| crystal | space group | system | method | remark | result |
|---|---|---|---|---|---|
| α-cristobalite SiO2(101) with a single-silanol density of 4.9 nm⁻² | - | band of the umbrella of CH3 bonded to N (one mode per cell) at the reacting site before the step O-Hf(NEtMe)(OH)2* + H2O → O-Hf(OH)3* + HNEtMe (earlier: Hf(NEtMe)4 binds at O-H and loses NEtMe as HNEtMe, then H2O replaces the grafted group's NEtMe with OH, releasing HNEtMe (twice)), 1.6 nm² cell | r2SCAN+rVV10 | not checked against measurements | infrared intensity per cell for polarization perpendicular to the surface 3.5 km/mol |
| the reaction CH3C(CH)OH* → CH3C(CH)O* + H* on Al-terminated NiAl(100) | - | - | RPBE//rev-vdW-DF2 | not checked against measurements | reaction energy at infinite separation of the adsorbed species -1.52 eV |
| monoclinic zirconium oxide | - | manganese dopant on a zirconium site, charge -2, spin 5/2, about C1 symmetry, nucleus: O with 3 Zr at 2.10 to 2.19 Å and 1 Mn at 2.45 Å, 2.45 Å from the atom with the most spin | HSE06 | - | principal component of A(¹⁷O) with the smallest absolute value -3.58 MHz; ¹⁷O A-tensor eigenvalue of intermediate magnitude -3.73 MHz; oxygen-17 hyperfine interaction tensor eigenvalue farthest from zero -6.81 MHz; A_iso^core(¹⁷O) 0.47 MHz |
| silicon (100)-(2×1) surface with one NH2 group and one hydrogen atom per dimer and the groups lined up on one side of the row | - | band of the Si-N stretch of NH2 bonded to Si (2 modes per cell) at the reacting site after the step N-H* + HfCl4 → N-HfCl3* + HCl, 1.2 nm² cell | PBEsol | the product may have lower forms | harmonic freq. (intensity-weighted avg.) 788 1/cm |
| bixbyite In2O3 | Ia-3 | Al on In's site next to Mo on In's site, charge +3, on the In site with 6 O at 2.18 Å and the In site with 6 O at 2.13 to 2.23 Å, atom: Mo with 6 O at 1.82 to 2.18 Å, part of the defect | r2SCAN ΔSCF | such values missed their lab check, which had only other elements; less sure, as charge may have moved towards the hole | ΔEB(Mo 3d) relative to Mo_In (q = +3) -0.08 eV; final-state component of the Mo 3d CLS (vs. Mo_In with q = +3) 0.03 eV |
| monolayer TaOCl2 (NbOI2 type) | - | in a form with no polar shift, on the polar form's lattice | r2SCAN+rVV10 | not checked against measurements; it has no polar well | energy relative to the polar phase 0.0 meV per 8-atom cell |
| amorphous Ga-Zn mixed oxide with a molar Ga-to-Zn ratio of 1:5 | - | O atom (bonded to 1 Ga and 2 Zn; 2.94 Å from the defect) at an O vacancy holding two H (charge 0; as two H on metals; the missing O was bonded to 1 Ga and 3 Zn; nearest metals Ga at 1.8 Å, Zn at 2.0 Å, Zn at 2.7 Å, Zn at 2.8 Å and Zn at 3.1 Å) | LAK on r2SCAN geometries | such values missed their lab check; a learned potential made the glass | ¹⁷O quadrupole coupling C_Q (eQV_zz/h) 5.12 MHz |
| 4H-silicon carbide | - | pair made of a silicon-on-carbon antisite defect and a titanium dopant on a silicon site, 4H polytype, charge +3, spin 1/2, on the quasi-cubic site of C and the quasi-cubic site of Si, about Cs symmetry, nucleus: Ti with 2 Si at 2.25 to 2.29 Å and 4 C at 2.33 to 2.63 Å, part of the defect and with the most spin | PBEsol on HSE06 geometries | transition-metal guests' couplings missed their lab check; the ground state is unsure; the orbital term is left out, and may be large | ⁴⁷Ti anisotropic hyperfine coupling b (A∥ = a + 2b) 7.72 MHz |
| alpha-calcium fluoride | - | pair made of a lanthanum dopant on a calcium site and a calcium vacancy, charge -1 | r2SCAN | such values missed their lab check, which had only other elements | initial-state Ca 2p BE shift vs. the perfect crystal (avg. of 3 atoms, 5.0 Å from defect center) -0.66 eV |
| MgZnO2:Nb (space group Pmc2₁) with Nb substituting 6.25% of Mg, [Nb_Mg] = 1.3×10²¹ cm⁻³ | - | ordered alloy, periodic array of neutral dopants, at the undoped r2SCAN lattice, no spin-orbit coupling | HSE06 on r2SCAN geometries | not checked against measurements | host-core-aligned shift of the valence band maximum (VBM) with doping -0.067 eV; spectral weight PKm(k) of the valence band edge state 93 %; atom-projected weight of Nb at the valence band edge EV 0.3 %; doping-induced conduction band edge shift (aligned at the host cores) -0.210 eV; remaining spectral weight at the bottom of the conduction band 97 %; proportion of the CBM wavefunction residing on Nb 1.9 % |
| amorphous Ga2O3 (a-Ga2O3) | - | O atom (bonded to 3 Ga at 1.86 to 2.02 Å) (the higher in coupling of 2 such), defect-free, quenched sample 6 | LAK on r2SCAN geometries | such values missed their lab check; a learned potential made the glass | ¹⁷O quadrupole coupling C_Q (eQV_zz/h) 5.52 MHz |
| reaction H2O* + O* → 2 OH* on Al/Co-terminated CoAl(110) precovered with 6.6 AlCl per nm² | - | 0.91 nm² cell | harmonic transition-state theory on r2SCAN+rVV10//rev-vdW-DF2 | the same calculation in rev-vdW-DF2 missed its lab check on clean surfaces' barriers; the slab's lower magnetic state isn't used | log₁₀(k_−1/s⁻¹), reverse step, per site with θ = 1 for each reacting adsorbate, T = 300 °C 6.1 |
| monoclinic hafnium dioxide | - | pair made of a lanthanum dopant on a hafnium site and a tungsten dopant on a hafnium site, charge -1, spin 1, about C1 symmetry, nucleus: Hf with 7 O at 2.04 to 2.24 Å, 3.49 Å from the atom with the most spin | HSE06 | hardly checked against measurements for such a metal; the isotropic part lacks core polarization | principal component of A(¹⁷⁷Hf) with the smallest absolute value 4.42 MHz; ¹⁷⁷Hf HFC principal value Aii (second largest in magnitude) 4.85 MHz; hafnium-177 hyperfine interaction tensor eigenvalue farthest from zero 5.32 MHz |
| wurtzite AlN | P63mc | Mg on Al's site next to interstitial H, charge -1, spin 1/2, about Cs symmetry, nucleus: H with 3 Al at 1.97 to 2.06 Å and 3 N at 2.07 to 2.14 Å, part of the defect and with the most spin | PBEsol on HSE06 geometries | this charge is never the stable one | isotropic component of the ¹H hyperfine tensor 961 MHz; ¹H anisotropic hyperfine constant b (A∥ = a + 2b) 1.09 MHz; N↑ − N↓ in the atom's Voronoi cell 0.474 electrons |
| zinc-blende InP | F-43m | P on In's site next to P on In's site, charge -1, spin 1/2, about C1 symmetry, nucleus: P with 2 P at 2.23 to 2.24 Å, part of the defect and with the most spin | PBEsol on HSE06 geometries | this charge is never the stable one | N↑ − N↓ in the atom's Voronoi cell 0.315 electrons |
| fluorine interstitial (F_i) in amorphous Ga-Zn oxide with Ga:Zn = 5:1 | - | charge -1, as a fluoride ion, with F bonded to Ga at 1.94 Å, Ga at 1.95 Å | r2SCAN | a learned potential made the glass | highest harmonic vibrational frequency of the defect atoms (host fixed) 440 1/cm; net Bader charge of that fluorine atom -0.78 e |
| H out-diffusion at the Al/Ru-terminated RuAl(110) surface | - | 1.3 H atoms/nm², from its most stable site 2.15 to 4.3 Å deep to that up to 2.15 Å deep | BEEF-vdW on rescaled rev-vdW-DF2 geometries | not checked against measurements | overall barrier height excluding zero-point energy 0.21 eV |
| molybdenum (Mo) | Im-3m, no. 229 | random substitution of molybdenum by zirconium, 6.0 per 100 lattice sites | r2SCAN on PBEsol geometries | - | density of states at the Fermi level 0.51 states/(eV atom) |
| pristine Pt(111) | - | O atom (bonded to Ru) of intact adsorbed RuO4, coverage 0.94 per nm² | r2SCAN+rVV10 | - | interatomic distance between bonded O and Ru atoms 1.68 Å; height z (z = 0 at the top heavy atom of the adsorbate-free surface) 4.4 Å |
| zirconium mononitride (ZrN) | Fm-3m, no. 225 | bound S–vacancy pair, with the vacancy on the N site,, S next to 6 Zr | r2SCAN | - | QTAIM atomic charge q(S) -1.57 e; volume of the S atom's Bader basin 17.9 Å^3 |
| bare a-InGaZnO4 | - | N atom (in C8H24N4Ta; bonded to 2 C and Ta; N-C 1.45 to 1.46 Å, N-Ta 2.00 Å; one of 2 alike) of the adsorbed product of the step Ta(NMe2)5 → Ta(NMe2)4* + NMe2*, coverage 0.86 per nm² | r2SCAN ΔSCF on r2SCAN+rVV10 geometries | not checked against measurements; one small patch, and a learned potential made the glass; the product may have lower forms | N 1s BE shift, ref. N bonded to 2 C and Ta in gaseous Ta(NMe2)5, averaged over 5 such atoms 1.06 eV; initial-state term of the N 1s BE shift, ref. N bonded to 2 C and Ta in gaseous Ta(NMe2)5 (average of 5 such atoms) 1.96 eV; screening contribution to the N 1s binding-energy shift relative to N bonded to 2 C and Ta in pentakis(dimethylamido)tantalum vapour, averaged over 5 such atoms -0.90 eV |
| ZrC | Fm-3m | interstitial Cr | RPBE on r2SCAN geometries | not checked against measurements | heat of solution of Cr from bulk chromium 5.88 eV |
| amorphous In-Ga-Zn oxide (In:Ga:Zn = 2:3:1) | - | Ga atom (bonded to 4 O; to 5 O without the defect; 2.58 Å from the defect) at an O vacancy with one H 2.0 Å away (charge -1; as H on metal; the missing O was bonded to 1 In and 2 Ga; the metals nearest to the vacant site are In at 1.5 Å, Ga at 2.0 Å, Ga at 2.6 Å, Zn at 3.3 Å and Ga at 3.4 Å) | r2SCAN | not checked against measurements; a learned potential made the glass; it may ionize in a larger cell; metals trap two of the electrons, and in HSE06 such forms are almost never as stable as charge +1; without the cell's charged background, about 0.2 eV higher per unit of positive charge; with the core hole its sign may differ | Ga 1s binding energy shift in the initial-state approximation, relative to the Ga mean in the pristine film -0.37 eV; ΔEB(Ga 1s, initial state) with respect to the same site in the defect-free cell 0.08 eV |
| zinc-blende GaSb | F-43m | vacancy of Sb, net spin 1 μB at charge 0 and 0 μB at charge -1 | DD-r2SCAN | one charge is never the lowest (negative U); the same atoms are lower as another defect; one vibration describes it poorly; from an extrapolated curve; such barriers missed their lab check, and real ones can be far lower | nonradiative electron capture barrier in the Marcus approximation, charge state 0 before capture 0.00 eV; classical activation energy for hole capture at charge -1, from the CC diagram 0.01 eV; Marcus activation energy for hole capture by the defect in charge state -1 0.00 eV |
| hydroxylated α-Al2O3(0001), with 15.3 bridging OH per nm² | - | reaction O-H* + NbF5 → O-NbF4* + HF (first ligand exchange), 1.37 nm² cell | r2SCAN+rVV10 | so low a frequency is only rough | imaginary wavenumber of the transition state (lower limit) 181 1/cm |
| La2O3 (0001) (hexagonal, hydroxylated, 10.0 OH/nm²) | - | reaction O-Ta(NMe2)4* + H2O → O-Ta(NMe2)3(OH)* + HNMe2 (co-reactant's ligand exchange; following O-H* + Ta(NMe2)5 → O-Ta(NMe2)4* + HNMe2; the grafted Ta is bonded to one O of the surface), 1.20 nm² cell | transition-state theory on ωB97M-V//r2SCAN+rVV10 | r2SCAN+rVV10 missed its lab check on barriers; a higher saddle may lie on the way; the barrier may be largely the molecule's release from another site | common logarithm of the rate constant in s⁻¹ for the adsorbed reactant to cross the barrier at 300 °C 6.1; common logarithm of the rate constant in s⁻¹ for the adsorbed reactant to cross the barrier at 400 °C 7.1 |
| near-interface V_N–Cl defect in the SiO2/GaN(1-100) stack | - | 0.5 Å into the GaN from interface 1 | TASK | one site in one model; shallow levels aren't counted; includes a wider rearrangement of the stack; its depth differs with its charge | preferred charge state in the p-type limit (Fermi level at the GaN VBM) 2 e; thermodynamically stable charge state at EF = E_CBM in GaN 0.00 e |
| adlayer of vtms on Al/Cu-terminated θ-CuAl2(101) | - | 1.41 nm² cell, vtms: vinyltrimethylsilane, SiC5H12 | rev-vdW-DF2 | not checked against measurements; a forced packing, past saturation | adsorption energy per adsorbate averaged over the adlayer, 3.6 per square nanometre, negative if bound -0.44 eV |
| isolated Cl atom on unsupported monolayer WSe2 (1H phase) with one upper-surface Se vacancy | - | where it lands from below | HSE06-D3(BJ) on r2SCAN+rVV10 geometries | - | total magnetization 1 Bohr magnetons; calculated occupied–unoccupied gap at the Brillouin-zone centre (80-atom periodic sheet) 0.93 eV |
| an O vacancy near the interface of SiO2 on Si(001) | - | 0.1 Å into the Si from interface 1, total charge 0, reaction: Si-Si + HF → Si-F + H-Si | RPBE | one path at one site in one model; not checked against measurements | activation barrier in the forward direction 1.67 eV; activation energy for the reverse reaction, Ea,r 1.69 eV; reaction energy, ΔE -0.02 eV |
| single palladium adatom on the germanium (100)-(2×1) surface with one hydrogen atom bonded to every dimer atom | - | - | r2SCAN+rVV10 | the adatom is metastable, as it's lower once it enters or rearranges the surface | d_min(adatom–Ge) at the lowest-energy adsorption site 2.41 Å; had at the global-minimum site (zero at the clean surface's outermost atom) -2.06 Å; net Bader charge at the lowest-energy adsorption site -0.21 e; Hirshfeld spin moment (absolute value) of the adsorbed atom at its global-minimum adsorption site 0.00 Bohr magnetons |
| tetragonal stannous oxide | - | pair made of a fluorine dopant on an oxygen site and a nitrogen dopant on an oxygen site, charge 0, C2 symmetry | PBEsol at r2SCAN's lattice | - | mean bond length d_N–Sn from the defect N to its 4 nearest Sn atoms (72-atom host supercell, 1×1×1 k-mesh) 2.188 Å; mean bond length d_F–Sn from the defect F to its 2 nearest Sn atoms (72-atom host supercell, 1×1×1 k-mesh) 2.308 Å |